Calculations on an oxygen monovacancy adjacent to niobium replacing hafnium in monoclinic HfO2 (charge -2, spin 1/2, on the O site with 4 Hf at a mean 2.20 Å, about C1 symmetry, nucleus: Nb with 6 O at 2.08 to 2.36 Å, part of the defect and with the most spin) with r2SCAN on HSE06 geometries (remark: transition-metal guests' couplings missed their lab check; much of the isotropic part may be the PAW potential's error; the PAW potential put a test molecule's isotropic part far off; the orbital term is left out, and may be large; in a test radical the isotropic part was over 25% off the all-electron value) yield an isotropic ⁹³Nb hyperfine coupling a of -171 MHz.
With r2SCAN on HSE06 geometries, we obtain for a fluorine interstitial defect adjacent to niobium replacing zirconium in monoclinic ZrO2 (charge -1, spin 1/2, about C1 symmetry, nucleus: Nb with 7 O at 1.97 to 2.39 Å, part of the defect and with the most spin) (remark: transition-metal guests' couplings missed their lab check; much of the isotropic part may be the PAW potential's error; the PAW potential put a test molecule's isotropic part far off; the orbital term is left out, and may be large; in a test radical the isotropic part was over 25% off the all-electron value) an isotropic ⁹³Nb hyperfine coupling a of -211 MHz.